Computed values

Within rMS-RPBEl, a Fe dopant on an Ag site (FeAg) in Ag3Pt (Pm-3m, no. 221) (16.7% Fe doping) is found to have a N(E) within ~0.4 eV of EF of 0.422 states/eV per atom, a spin polarization near the Fermi level of -37.40 %, a total magnetic moment per cell of 3.597 Bohr magnetons and a maximum atom-resolved spin moment of 3.227 Bohr magnetons.
CuGe2Hf (P4/nmm, no. 129) was studied in MS-B86bl, where its N(E) within ~0.2 eV of EF equals 0.371 states/eV per atom.
Al6Cr5 (Immm, no. 71) was studied in DFT (PBEsol) (remark: not the ground state), where its total magnetic moment per atom equals 1.12 μB/atom.
Within DFT (PBEsol), the neutral Sc vacancy (VSc) in FeScSi (P4/nmm, no. 129) (24 atoms per supercell) is found to have a N(E) within ~0.4 eV of EF of 0.869 states/eV per atom.
Within optB88-vdW, Te2O3F2 (P-1) is found to have a computed smallest direct gap of 3.656 eV.
Within vdW-DF2, the (10-10) surface plane of F2HLi (R-3m, no. 166) (4.3 Å thick layer) is found to have a computed E_gap of 5.54 eV.
Au2Ge2ScY (P3m1, no. 156) was studied in PET-MAD-S 1.6 (machine-learned potential), where its V/N equals 19.8 Å^3/atom.
Within DFT (r2SCAN), ZrTiGe4O12 (C2) is found to have a unit cell dimension a of 10.13 Å, a cell length b of 9.107 Å and a unit cell dimension c of 5.617 Å.
Within mBEEF, Au substituting for Mg in MgC2 (P42/mnm) (1 in 16) is found to have a total magnetic moment per cell of 1 Bohr magnetons and a maximum atom-resolved spin moment of 0.413 Bohr magnetons.
The (1 0 0) surface plane of Mo4NbW (Cmm2, no. 35) (7.9 Å thick layer) was studied in HISS, where its N(E) within ~0.2 eV of EF equals 0.632 states/eV per atom.
Within DFT (PBEsol), AgAl2LiSe4 (I-4, no. 82) is found to have a Voigt–Reuss–Hill shear modulus of 17.84 GPa, a Hill Young's modulus EH of 47.72 GPa, a single-crystal elastic constant C11 of 65.87 GPa, a single-crystal elastic constant C12 of 38.98 GPa, a single-crystal elastic constant C13 of 42.37 GPa and a single-crystal elastic constant C33 of 61.00 GPa.
HfMgO6V2 (R3, no. 146) was studied in PBE0-1/3 (remark: doubtful), where its computed largest eigenvalue gap in the neighborhood of the Fermi level equals 4.405 eV.
Within DFT (PBEsol), a Na dopant on a Ba site (NaBa) (site 3 of 3) in hexagonal perovskite Ba5Nb4O15 (1 in every 5 substituted) is found to have a substitution energy E_sub of 5.24 eV.
In experiments on bulk MnNi3 (ordered fcc, Pm-3m), the band gap is 0 eV (metallic, no gap). The (0001) surface of MnNi3 (R-3m) (4.0 Å film) was studied in hybrid DFT (HSE06), where its computed E_gap equals 0.00 eV.
Within MS-B86bl, the (11-20) surface of Cs3RbNa2As2 (P3m1) (10.8 Å film) is found to have an electron affinity (EA) of 1.78 eV.
The (100) surface of Ru3Ir (Pmmn) (6.4 Å film) was studied in DFT (r2SCAN), where its electron work function equals 5.23 eV.